First-principles data

## Al8SbAs7 [F-43m, cubic], tin substitutional on arsenic, ordered-alloy host, Wyckoff position 24g, coordinated by 4 Al atoms (mean bond length 2.47 Å)
HSE06 results
distance between Sn and its nearest neighbor Al in the +1 charge state: 2.61 Å
off-center distance of the Sn dopant, charge state +1: 0.23 Å
distance between Sn and its nearest neighbor Al in the 0 charge state: 2.60 Å
off-center distance of the Sn dopant, charge state 0: 0.11 Å
distance between Sn and its nearest neighbor Al in the -1 charge state: 2.55 Å
off-center distance of the Sn dopant, charge state -1: 0.02 Å